Im-3m Ta(110)/Pnma IrGe(101) was studied in r2SCAN+rVV10, where its separation work equals 4.75 J/m2, its shortest interfacial contact distance equals 2.55 Å and its CPD equals -0.0343 eV. Within r2SCAN+rVV10, Pm-3m BaNbO₃(100)/Fm-3m VN(100) is found to have a separation work of 2.88 J/m2, a shortest interfacial contact distance of 2.09 Å and a CPD of -1.29 eV. F-43m CuI(110)/P4/nmm BaHfN₂(001) was studied in r2SCAN+rVV10, where its separation work equals 0.833 J/m2, its shortest interfacial contact distance equals 1.83 Å and its potential step due to the interface dipole equals 2.01 eV. Within r2SCAN+rVV10, P2₁3 RhSi(110)/Pm-3m KTaO₃(110) (remark: this method failed a lab check: work of separation) is found to have a separation work of 1.41 J/m2. I-42d CuGaSe₂(110)/F-43m GaAs(110) was studied in r2SCAN+rVV10, where its separation work equals 1.36 J/m2, its shortest interfacial contact distance equals 2.34 Å and its potential step due to the interface dipole equals 0.119 eV. Im-3m W(111)/Fd-3m TiW(111) [bcc (111)], lattice match 2 was studied in r2SCAN+rVV10, where its separation work equals 8.00 J/m2, its shortest interfacial contact distance equals 2.73 Å and its CPD equals -0.216 eV. the ZrS₃ homobilayer was studied in r2SCAN+rVV10 (remark: this method failed a lab check: work of separation), where its interfacial work of separation equals 0.321 J/m2. Within r2SCAN+rVV10, Fm-3m NaCl(110)/R-3m SrCN₂(01-12) is found to have a separation work of 0.749 J/m2, a shortest interfacial contact distance of 2.41 Å and a potential step due to the interface dipole of 0.265 eV. Ir(111) on top of AlF₃(11−20) was studied in r2SCAN+rVV10 (remark: this method failed a lab check: a work of adhesion's change between two substrates), where its ideal work of separation (W_sep) equals 0.290 J/m2, its work of adhesion (capped at twice the metal surface energy) equals 0.294 J/m2 and its equilibrium wetting angle θeq equals 154 deg. Within r2SCAN+rVV10, P4₂/mnm RuO₂(110)/Im-3m Li(100) is found to have a separation work of 3.41 J/m2, a shortest interfacial contact distance of 1.80 Å and a CPD of 2.44 eV. Within r2SCAN+rVV10, P-3m1 Sc₂C(01-11)/P6₃mc GaN(10-10) (remark: this method failed a lab check: work of separation) is found to have a separation work of 2.41 J/m2. P-3m1 MgBr₂(0001)/P-3m1 Sm₂O₂S(0001) was studied in r2SCAN+rVV10, where its separation work equals 0.344 J/m2, its shortest interfacial contact distance equals 3.30 Å and its potential step due to the interface dipole equals -0.632 eV. Within r2SCAN+rVV10, Pna2₁ MgSiN₂(010)/P6₃mc GaN(11-20), lattice match 2 is found to have a separation work of 4.12 J/m2, a shortest interfacial contact distance of 1.79 Å and a potential step due to the interface dipole of -0.781 eV. Within r2SCAN+rVV10, Fm-3m KF(100)/Immm CsS(010), lattice match 2 is found to have a separation work of 0.180 J/m2, a shortest interfacial contact distance of 3.03 Å and a potential step due to the interface dipole of -0.867 eV. Within r2SCAN+rVV10, P4₂/mnm RuO₂(110)/Immm V₃B₄(110) is found to have a separation work of 3.77 J/m2, a shortest interfacial contact distance of 1.42 Å and a CPD of 0.679 eV. P-3m1 SrMg₂Sb₂(10-11)/Pmc2₁ ScAlN₂(100) [wurtzite (11-20)] was studied in r2SCAN+rVV10, where its separation work equals 1.05 J/m2, its shortest interfacial contact distance equals 2.04 Å and its potential step due to the interface dipole equals 0.789 eV.